{"formula": "low-density a-InGaZnO4 (ρ = 5.24 g/cm³)", "case": "O atom (neighbours Ga at 1.81 Å (which has 3 O), Ga at 1.94 Å (5 O), In at 2.11 Å (5 O); 4.58 Å from the defect) at an O vacancy holding one H (charge 0; as H on metal; the missing O was bonded to 1 In and 2 Zn; nearest metals Zn at 1.9 Å, In at 2.4 Å, Zn at 2.9 Å, Ga at 3.1 Å and Ga at 3.4 Å)", "xc": "HSE06 on r2SCAN geometries", "remark": "not checked against measurements; a learned potential made the glass; the structure isn't a minimum in HSE06; this form is never the stable one in HSE06", "Fermi contact coupling A_iso of ¹⁷O [MHz]": -28.0, "smallest-magnitude ¹⁷O A-tensor principal component [MHz]": -16.9, "oxygen-17 principal hyperfine parameter A of intermediate magnitude [MHz]": -17.3, "largest-magnitude principal value of the ¹⁷O hyperfine tensor [MHz]": -49.6}
{"formula": "amorphous Ga-Zn-O with Ga:Zn = 2:1", "case": "O atom (neighbours Ga at 1.80 Å (which has 4 O), Zn at 1.92 Å (4 O), Zn at 1.97 Å (5 O); H at 2.25 Å; 2.24 Å from the defect) at an O vacancy holding two H (charge +1; as two H on metals; the missing O was bonded to 2 Ga and 2 Zn; nearest metals Ga at 2.2 Å, Zn at 2.4 Å, Ga at 2.4 Å, Zn at 2.6 Å and Ga at 3.6 Å)", "xc": "DFT (r2SCAN)", "remark": "a learned potential made the glass; this form is never the stable one in HSE06", "Fermi contact coupling A_iso of ¹⁷O [MHz]": -41.4, "smallest-magnitude ¹⁷O A-tensor principal component [MHz]": -22.3, "oxygen-17 principal hyperfine parameter A of intermediate magnitude [MHz]": -22.5, "largest-magnitude principal value of the ¹⁷O hyperfine tensor [MHz]": -79.4}